Calculated properties

Crystal; Symmetry; Case; Functional; Remark; Result
hexagonal Ti2TaZn6; P6/mmm; (10-10) surface plane, d_slab = 6.3 Å; HSEsol; -; DOS within ~0.2 eV of EF 0.583 states/eV per atom
tetragonal NpIr2Si2; P4/nmm; -; DFT-LDA; not the ground state; "DOS within ~0.2 eV of EF 2.278 states/eV per atom; spin polarization near the Fermi level 78.58 %; largest local spin magnetic moment μ_spin 3.282 μB"
TiNbVIr; -; (110) film, about 13 Å thick; optB88-vdW; -; DOS within ~0.2 eV of EF 0.841 states/eV per atom
Sc3RhGaAl2Sn2; -; (010) slab, film thickness ca. 12 Å, Miller–Bravais indices {10-10} in the hexagonal parent, Mg substitution at the outermost Sc positions; HSE06 hybrid DFT; -; DOS within ~0.2 eV of EF 0.335 states/eV per atom
orthorhombic Fe3Ni; Immm; (010) surface plane, d_slab = 9.8 Å; DFT (PBEsol); -; "DOS within ~0.2 eV of EF 0.981 states/eV per atom; spin polarization near the Fermi level -62.90 %; largest local spin magnetic moment μ_spin 2.763 μB"
tetragonal La2Y2Ge2O; I4/mmm; (100) surface plane, d_slab = 11.3 Å; r²SCAN+D3(BJ)-ATM; -; DOS within ~0.2 eV of EF 0.876 states/eV per atom
tetragonal BaIn2Ga2; I4/mmm; (100) surface plane, d_slab = 4.7 Å; r2SCAN meta-GGA; -; DOS within ~0.2 eV of EF 0.722 states/eV per atom
monoclinic ZrTi4Ir; C2/m; (100) surface plane, d_slab = 12.1 Å; BEEF-vdW; -; DOS within ~0.2 eV of EF 1.302 states/eV per atom
cubic WRu2Zn; Fm-3m; (110) surface plane, d_slab = 4.3 Å; BLYP; -; DOS within ~0.2 eV of EF 0.881 states/eV per atom
tetragonal RhAuIn4; P4/mmm; (101) surface plane, d_slab = 11.1 Å; BEEF-vdW; -; DOS within ~0.2 eV of EF 0.550 states/eV per atom
monoclinic VMo4; C2/m; (100) surface plane, d_slab = 6.3 Å; WC; -; DOS within ~0.2 eV of EF 0.933 states/eV per atom
tetragonal Pt2PdNi6; P42/mnm; (100) surface plane, d_slab = 3.8 Å; r2SCAN meta-GGA; -; "DOS within ~0.2 eV of EF 0.811 states/eV per atom; spin polarization near the Fermi level -56.16 %; largest local spin magnetic moment μ_spin 1.132 μB"